First-principles data

formula, symmetry, case, functional, remark, result
AgInIr4O8 (silver indium iridium oxide), F-43m, -, GGA-PBE, -, density of states within about 0.4 eV of the Fermi level 0.379 states/eV per atom
ScSbSeTe2, -, "sheet, +4% biaxial strain in its plane", SevenNet-0 (machine-learned potential), without LO-TO splitting, highest zone-center phonon frequency 191 cm⁻¹
Mg3Cd2ZnSe6 (magnesium cadmium zinc selenide), P1, "P1 ordered phase, 50% dissimilar pairs", GGA-PBEsol, -, volume 26.2 Å³ per atom
Ge2NPO, Cc, +3.6% biaxial strain parallel to (001), HSE06@PBE, -, calculated band gap 3.01 eV
Rb2Sr2Cl3I3, Pmmm, -, LAK, -, calculated smallest direct gap 4.118 eV
V2Te2P, -, two-dimensional structure, WC, -, density of states within about 0.2 eV of the Fermi level 0.654 states/eV per atom
InBN2, Cm, -, GGA-PBE, -, calculated smallest direct gap 0.886 eV
ordered MoS0.5Se1.5, P3m1, -, r²SCAN+D3(BJ), -, lattice constant a 3.268 Å; lattice constant c 12.83 Å; density 6.452 g/cm³; mean distance to the nearest neighbour 2.486 Å; shortest distance from S to its first shell of neighbours 2.416 Å; longest distance from S to its first shell of neighbours 2.416 Å